Calculated properties

[PBEsol] K2LiAg3V2O8 (P-4): volume = 14.4 Å³ per atom
[PBEsol] Rb3MnO4 (I-42m): volume = 20.4 Å³ per atom
[HSE06] Cs2AgAuS2 (Ama2) (remark: doubtful: it includes the strain energy of another functional's geometry): energy relative to the P-6m2 order with 0% unlike pairs = -1.006 meV/atom
[PBEsol] SrTaO2 (C2/m) (remark: doubtful: it relaxed to a cell whose proportions differ from the given one's by over 8%): density of states within about 0.2 eV of the Fermi level = 0.494 states/eV per atom, mean Fermi velocity = 4.702 10⁵ m/s
[optB88-vdW] VCo3B2 (P6/mmm): volume = 9.5 Å³ per atom
[PBEsol] Y3Sc3Ta2O14 (C2): hole mass (harmonic mean over directions) = 1.760 m_e
[r2SCAN] K5H4F (R-3m): volume = 21.6 Å³ per atom
[rSCAN] CaLa2SiO6 (R-3) (remark: doubtful: it includes the strain energy of another functional's geometry): energy of formation = -3.47 eV per atom
[r²SCAN+rVV10] La2AgGa (Fm-3m): energy of formation = -0.46 eV per atom
[PBEsol] Cr4CoRh (F-43m): density of states within about 0.2 eV of the Fermi level = 0.860 states/eV per atom, shear modulus (Hill average) = 115.0 GPa, Young's modulus (Hill average) = 301.3 GPa, elastic constant C11 = 398.6 GPa, elastic constant C12 = 196.5 GPa, elastic constant C44 = 125.4 GPa
[MACE-MPA-0 (machine-learned potential)] Y6IrO12 (R-3): volume = 13.9 Å³ per atom
[SevenNet-l3i5 (machine-learned potential)] Ni3PdPt4Pb4 (Cm): volume = 18.4 Å³ per atom
[AM05] TiNb2PtCu6 (P4mm): volume = 13.4 Å³ per atom
[PET-OMat-S (machine-learned potential)] CoIn (C2/m): volume = 16.9 Å³ per atom
[SOGGA11-X] KNaLiAg3P2 (R3m), on the lattice of KNaLiAu3P2 (remark: doubtful): reflectance at 589 nm = 23.22 %, extinction coefficient at 589 nm = 0.000
[MS2] MgSc2Ir (P4/mmm): density of states within about 0.2 eV of the Fermi level = 0.566 states/eV per atom, mean Fermi velocity = 4.127 10⁵ m/s
[r2SCAN] Ta7Co (I4/mmm): net moment = 0.07 μB per atom
[r2SCAN] Sc6Zn7 (R-3m): density of states within about 0.4 eV of the Fermi level = 0.958 states/eV per atom, shear modulus (Hill average) = 35.59 GPa, Young's modulus (Hill average) = 92.76 GPa, elastic constant C11 = 125.7 GPa, elastic constant C12 = 52.10 GPa, elastic constant C13 = 57.80 GPa
[LDA] HgZn3Se4 (I-42m): calculated smallest direct gap = 0.518 eV
[r2SCAN] Ag7Cu (Fmmm): bulk modulus = 108 GPa
[PBEsol] La3AgO6 (P2/m): lowest optical phonon at the zone centre (negative if imaginary) = 57.83 cm⁻¹
[LDA] LaIr2Ga2 (P4/nmm): density of states within about 0.2 eV of the Fermi level = 0.463 states/eV per atom
[PBEsol] Mn8Co10NiPd (I4/mmm), +2.4% biaxial strain in the (001) plane, other dimensions held: net moment = 1.80 μB per atom
[HSE06] Pb4CdSe2Te3 (R3m): calculated smallest direct gap = 1.137 eV
[optB88-vdW] HgPb2SnTe4 (P2/m): density of states within about 0.2 eV of the Fermi level = 0.214 states/eV per atom
[HISS] Ni3Pd3AgBi (Amm2), spins alternating (001) planes (remark: doubtful: the run may have ended in a false, metastable or unconverged electronic or spin state): density of states within about 0.4 eV of the Fermi level = 0.305 states/eV per atom
[PBEsol] Re5Ga (Cmmm), on the lattice of Mn5Ga: density of states within about 0.2 eV of the Fermi level = 0.584 states/eV per atom
[EAM (force field)] Ti2FeCo2 (Immm), -1% uniaxial strain along [001]: volume = 14.1 Å³ per atom
[HSE06] Ag3PSe4 (Pmn2_1), +0.8% biaxial strain in the (100) plane (remark: doubtful: this method may have relaxed the cell to another structure than the given one): calculated smallest direct gap = 1.311 eV, energy relative to the unstrained cell = 0.736 meV/atom, mean in-plane stress, positive in tension = 0.522 GPa
[LDA] Ba2Mg2As2O (I4/mmm) (remark: doubtful: it includes the strain energy of another functional's geometry): energy of formation = -1.66 eV per atom
[PBEsol] orthorhombic ZnSiN2 (Pna21), +5.4% shear strain between [100] and [010]: onset of strong absorption (10 per μm) = 4.746 eV, reflectance at 589 nm = 16.57 %, refractive index at 589 nm = 2.373, extinction coefficient at 589 nm = 0.000, refractive index at 193 nm = 2.841, extinction coefficient at 193 nm = 1.308 [observed: ZnSiN2 (Pna21): refractive index = 2.18 (film, at 676.4 nm, in the basal plane, TM guided mode, assumed to be n_y)]
[PET-MAD-S 1.6 (machine-learned potential)] MgSiB4 (P6/mmm) (remark: without LO-TO splitting): top optical phonon = 863 cm⁻¹